Simulation summary

1. ordered Hf0.5Ti0.5Fe in Fm-3m: r2SCAN number of 5d electrons per hafnium atom in filled states 3.2, hafnium 5d band centre (filled states only, Fermi level at zero) -2.84 eV, number of 3d electrons per titanium atom in filled states 2.8, titanium 3d band centre (filled states only, Fermi level at zero) -2.43 eV, number of 3d electrons per iron atom in filled states 7.0, iron 3d band centre (filled states only, Fermi level at zero) -2.05 eV
2. Ba3Fe2IrO9 in P63mc: r²SCAN+U number of 5p electrons per barium atom in filled states 5.9, occupied Ba 5p band centre relative to the VBM -10.91 eV, number of 3d electrons per iron atom in filled states 5.7, occupied Fe 3d band centre relative to the VBM -5.39 eV, number of 5d electrons per iridium atom in filled states 6.1, occupied Ir 5d band centre relative to the VBM -4.89 eV
3. MnF3·3H2O in P21/c: r²SCAN+U+rVV10 number of 2p electrons per fluorine atom in filled states 5.6, occupied F 2p band centre relative to the VBM -4.00 eV
4. Ba2MgFeO6 in Fm-3m: r²SCAN+U number of 5p electrons per barium atom in filled states 5.9, barium 5p band centre (filled states only, Fermi level at zero) -9.93 eV, number of 3d electrons per iron atom in filled states 5.6, iron 3d band centre (filled states only, Fermi level at zero) -5.21 eV, number of 2p electrons per oxygen atom in filled states 5.1, oxygen 2p band centre (filled states only, Fermi level at zero) -1.96 eV
5. Ni2AuSi4 in R-3m: r2SCAN number of 3d electrons per nickel atom in filled states 8.9, nickel 3d band centre (filled states only, Fermi level at zero) -3.53 eV, number of 5d electrons per gold atom in filled states 9.5, gold 5d band centre (filled states only, Fermi level at zero) -5.44 eV, number of 3p electrons per silicon atom in filled states 2.9, silicon 3p band centre (filled states only, Fermi level at zero) -4.78 eV
6. La5IrAg2 in Pbam: r2SCAN number of 5d electrons per lanthanum atom in filled states 2.2, lanthanum 5d band centre (filled states only, Fermi level at zero) -1.65 eV, number of 4f electrons per lanthanum atom in filled states 0.1, lanthanum 4f band centre (filled states only, Fermi level at zero) -1.80 eV, number of 5d electrons per iridium atom in filled states 7.8, iridium 5d band centre (filled states only, Fermi level at zero) -3.01 eV
7. GdPdZn in P-62m: r2SCAN number of 5d electrons per gadolinium atom in filled states 2.3, gadolinium 5d band centre (filled states only, Fermi level at zero) -2.36 eV, number of 4f electrons per gadolinium atom in filled states 7.1, gadolinium 4f band centre (filled states only, Fermi level at zero) -5.41 eV, number of 4d electrons per palladium atom in filled states 9.3, palladium 4d band centre (filled states only, Fermi level at zero) -3.49 eV
8. La2YIn3 in P4/mmm: r2SCAN number of 5s electrons per indium atom in filled states 1.2, indium 5s band centre (filled states only, Fermi level at zero) -5.55 eV, number of 5p electrons per indium atom in filled states 2.0, indium 5p band centre (filled states only, Fermi level at zero) -1.74 eV
9. Ba2CaPd in Pnna: r2SCAN number of 5p electrons per barium atom in filled states 6.0, barium 5p band centre (filled states only, Fermi level at zero) -14.46 eV, number of 4d electrons per palladium atom in filled states 9.7, palladium 4d band centre (filled states only, Fermi level at zero) -3.12 eV
10. Mg14GaSb in P-6m2: r2SCAN number of 4s electrons per gallium atom in filled states 1.8, gallium 4s band centre (filled states only, Fermi level at zero) -6.02 eV, number of 4p electrons per gallium atom in filled states 3.5, gallium 4p band centre (filled states only, Fermi level at zero) -2.62 eV, number of 5s electrons per antimony atom in filled states 1.9, antimony 5s band centre (filled states only, Fermi level at zero) -9.78 eV
11. Zr6ZnGa5 in Immm: r2SCAN number of 4d electrons per zirconium atom in filled states 3.2, zirconium 4d band centre (filled states only, Fermi level at zero) -1.82 eV, number of 3d electrons per zinc atom in filled states 9.9, zinc 3d band centre (filled states only, Fermi level at zero) -7.31 eV, number of 4s electrons per gallium atom in filled states 1.1, gallium 4s band centre (filled states only, Fermi level at zero) -6.75 eV
12. Ra2H2S in P-3m1: r²SCAN+rVV10 number of 1s electrons per hydrogen atom in filled states 1.7, occupied H 1s band centre relative to the VBM -0.81 eV, number of 3p electrons per sulfur atom in filled states 5.5, occupied S 3p band centre relative to the VBM -0.65 eV
13. Mg2CoAuN in P4/mmm: r2SCAN number of 3d electrons per cobalt atom in filled states 7.7, cobalt 3d band centre (filled states only, Fermi level at zero) -2.48 eV, number of 5d electrons per gold atom in filled states 9.8, gold 5d band centre (filled states only, Fermi level at zero) -5.00 eV, number of 2p electrons per nitrogen atom in filled states 4.7, nitrogen 2p band centre (filled states only, Fermi level at zero) -4.95 eV
14. Pd7SnP2Te2 in I4/mmm: r2SCAN number of 4d electrons per palladium atom in filled states 9.2, palladium 4d band centre (filled states only, Fermi level at zero) -3.67 eV, number of 5s electrons per tin atom in filled states 1.4, tin 5s band centre (filled states only, Fermi level at zero) -7.98 eV, number of 5p electrons per tin atom in filled states 2.6, tin 5p band centre (filled states only, Fermi level at zero) -4.36 eV
15. BaZnP2O7 in P-1: r2SCAN number of 5p electrons per barium atom in filled states 6.0, occupied Ba 5p band centre relative to the VBM -10.00 eV, number of 3d electrons per zinc atom in filled states 9.9, occupied Zn 3d band centre relative to the VBM -3.90 eV, number of 3p electrons per phosphorus atom in filled states 1.1, occupied P 3p band centre relative to the VBM -5.12 eV
16. CaLaGaAl in F-43m: r2SCAN number of 5d electrons per lanthanum atom in filled states 2.4, lanthanum 5d band centre (filled states only, Fermi level at zero) -2.13 eV, number of 4f electrons per lanthanum atom in filled states 0.2, lanthanum 4f band centre (filled states only, Fermi level at zero) -0.85 eV, number of 4s electrons per gallium atom in filled states 1.4, gallium 4s band centre (filled states only, Fermi level at zero) -5.95 eV
17. NaMn2Cl5 in Cmcm: r²SCAN+U+rVV10 number of 3d electrons per manganese atom in filled states 5.2, occupied Mn 3d band centre relative to the VBM -2.46 eV, number of 3p electrons per chlorine atom in filled states 5.7, occupied Cl 3p band centre relative to the VBM -1.83 eV
18. KMo2O2(PO4)(P2O7) in C2/c: r²SCAN+U number of 2p electrons per oxygen atom in filled states 4.9, occupied O 2p band centre relative to the VBM -3.93 eV
19. PtGaSb in F-43m: r2SCAN number of 5s electrons per antimony atom in filled states 1.6, antimony 5s band centre (filled states only, Fermi level at zero) -10.04 eV, number of 5p electrons per antimony atom in filled states 3.1, antimony 5p band centre (filled states only, Fermi level at zero) -4.50 eV
20. RbIn2PuBr6 in R3: r²SCAN+U number of 4p electrons per rubidium atom in filled states 6.0, occupied Rb 4p band centre relative to the VBM -10.39 eV, number of 5s electrons per indium atom in filled states 1.9, occupied In 5s band centre relative to the VBM -2.37 eV, number of 5p electrons per indium atom in filled states 0.8, number of 6d electrons per plutonium atom in filled states 1.8
21. Ag2Zn3 in I4/mmm: r2SCAN number of 4d electrons per silver atom in filled states 9.9, silver 4d band centre (filled states only, Fermi level at zero) -5.48 eV, number of 3d electrons per zinc atom in filled states 10, zinc 3d band centre (filled states only, Fermi level at zero) -7.92 eV
22. PbO2 in I41/amd: r2SCAN number of 6s electrons per lead atom in filled states 0.9, occupied Pb 6s band centre relative to the VBM -6.54 eV, number of 6p electrons per lead atom in filled states 0.8, occupied Pb 6p band centre relative to the VBM -2.73 eV, number of 2p electrons per oxygen atom in filled states 4.9, occupied O 2p band centre relative to the VBM -1.50 eV
23. Zr5SbAs2 in I4/mcm: r2SCAN number of 4s electrons per arsenic atom in filled states 1.5, arsenic 4s band centre (filled states only, Fermi level at zero) -11.87 eV, number of 4p electrons per arsenic atom in filled states 3.6, arsenic 4p band centre (filled states only, Fermi level at zero) -4.05 eV
24. bcc Sb: r²SCAN+rVV10 number of 5s electrons per antimony atom in filled states 1.9, antimony 5s band centre (filled states only, Fermi level at zero) -8.95 eV, number of 5p electrons per antimony atom in filled states 3.1, antimony 5p band centre (filled states only, Fermi level at zero) -3.24 eV
25. Ga11O15N in P1: r2SCAN number of 2p electrons per nitrogen atom in filled states 4.3, occupied N 2p band centre relative to the VBM -1.66 eV
26. Pd6AuTe in Fm-3m: r2SCAN number of 4d electrons per palladium atom in filled states 9.4, palladium 4d band centre (filled states only, Fermi level at zero) -2.48 eV, number of 5d electrons per gold atom in filled states 9.7, gold 5d band centre (filled states only, Fermi level at zero) -4.16 eV, number of 5s electrons per tellurium atom in filled states 1.7, tellurium 5s band centre (filled states only, Fermi level at zero) -12.67 eV
27. SnAsTe3 in R3m: r²SCAN+rVV10 number of 5s electrons per tin atom in filled states 1.6, tin 5s band centre (filled states only, Fermi level at zero) -6.78 eV, number of 5p electrons per tin atom in filled states 2.2, tin 5p band centre (filled states only, Fermi level at zero) -4.21 eV, number of 4s electrons per arsenic atom in filled states 1.9, arsenic 4s band centre (filled states only, Fermi level at zero) -10.73 eV
28. KTiIO6 in P312: r2SCAN number of 2p electrons per oxygen atom in filled states 4.9, occupied O 2p band centre relative to the VBM -1.90 eV
29. MoAlSi in P3212: r2SCAN number of 4d electrons per molybdenum atom in filled states 5.6, molybdenum 4d band centre (filled states only, Fermi level at zero) -2.44 eV, number of 3p electrons per aluminum atom in filled states 2.0, aluminum 3p band centre (filled states only, Fermi level at zero) -4.23 eV, number of 3p electrons per silicon atom in filled states 2.7, silicon 3p band centre (filled states only, Fermi level at zero) -3.91 eV
30. La2HgI6 in P-31m: r²SCAN+rVV10 number of 5d electrons per lanthanum atom in filled states 1.7, number of 4f electrons per lanthanum atom in filled states 0.2, occupied La 4f band centre relative to the VBM -2.02 eV, number of 5d electrons per mercury atom in filled states 10, occupied Hg 5d band centre relative to the VBM -4.70 eV, number of 5p electrons per iodine atom in filled states 5.3
31. HfTi4S8 in R-3m: r2SCAN number of 5d electrons per hafnium atom in filled states 2.9, number of 3d electrons per titanium atom in filled states 2.7, titanium 3d band centre (filled states only, Fermi level at zero) -3.32 eV, number of 3p electrons per sulfur atom in filled states 4.6, sulfur 3p band centre (filled states only, Fermi level at zero) -4.17 eV
32. Pb2Pa2S7 in Imm2: r2SCAN number of 3p electrons per sulfur atom in filled states 4.4, occupied S 3p band centre relative to the VBM -2.56 eV